{"compound": "tetragonal Ba1 Ge1 K2 O4", "space_group": "I-4", "system": "12 GPa", "method": "PBEsol", "mean electron effective mass [m_e]": 0.41}
{"compound": "cubic Al3 As4 In1", "space_group": "P-43m", "system": "+0.75% strain applied along the [001] axis", "method": "RPBE", "mean electron effective mass [m_e]": 0.09}
{"compound": "orthorhombic Rb2 Se3", "space_group": "Cmc21", "system": "-2.25% axial strain along [010] at fixed cross-section", "method": "RPBE", "mean electron effective mass [m_e]": 0.47}
{"compound": "monoclinic Hg1 Mg3 O4", "space_group": "Cm", "method": "LDA", "mean electron effective mass [m_e]": 0.27}